amorphous Si61C39 at 2.537 g/cm³ / r²SCAN (remark: a learned potential made the glass) / static dielectric constant 14.6
glassy (In2O3)0.685(Al2O3)0.167(WO3)0.148 / r²SCAN (remark: a learned potential made the glass) / static dielectric constant 15.9
glassy (B2O3)0.439(SiO2)0.317(CaO)0.245 / r²SCAN (remark: a learned potential made the glass) / static dielectric constant 5.31
amorphous La34Si34Al16P16 oxide / r²SCAN (remark: a learned potential made the glass) / static dielectric constant 10.6
glassy (SiO2)0.82(CaO)0.18 / r²SCAN (remark: a learned potential made the glass) / static dielectric constant 5.37
amorphous Ga30Zn29In24Si17 oxide / r²SCAN (remark: a learned potential made the glass) / static dielectric constant 11.0
glassy (SiO2)0.629(B2O3)0.258(ZrO2)0.113 / r²SCAN (remark: a learned potential made the glass) / static dielectric constant 4.40
glassy Si0.62Al0.22Ca0.16O0.76N0.647 / r²SCAN (remark: a learned potential made the glass) / static dielectric constant 8.43
glassy Si0.61Ba0.25Al0.14O0.911N0.513 / r²SCAN (remark: a learned potential made the glass) / static dielectric constant 9.26
glassy Si0.62Mg0.18Al0.12Sr0.08O1.264N0.277 / r²SCAN (remark: a learned potential made the glass) / static dielectric constant 6.99
glassy Si0.78Ca0.22O0.516N0.842 / r²SCAN (remark: a learned potential made the glass) / static dielectric constant 9.68
glassy Si0.63Al0.37O0.761N0.703 / r²SCAN (remark: a learned potential made the glass) / static dielectric constant 8.02
glassy (La2O3)0.449(SiO2)0.551 / r²SCAN (remark: a learned potential made the glass) / static dielectric constant 16.8
amorphous In95Ga5 oxide / r²SCAN (remark: a learned potential made the glass) / static dielectric constant 15.6
glassy (HfO2)0.602(SiO2)0.161(ZrO2)0.161(Al2O3)0.075 / r²SCAN (remark: a learned potential made the glass) / static dielectric constant 16.0
glassy (SiO2)0.434(Ta2O5)0.205(TiO2)0.241(ZrO2)0.12 / r²SCAN (remark: a learned potential made the glass) / static dielectric constant 11.4